First-principles data

SrScGa2Al2 [P-3m1] was studied in r2SCAN, where its shortest Ga–Al distance equals 2.53 Å, its shortest Sc–Al distance equals 2.97 Å and its shortest Sr–Ga distance equals 3.42 Å. Y5FeAu2 [Pbam] was studied in r2SCAN, where its shortest Y–Fe distance equals 2.60 Å and its shortest Y–Au distance equals 2.92 Å.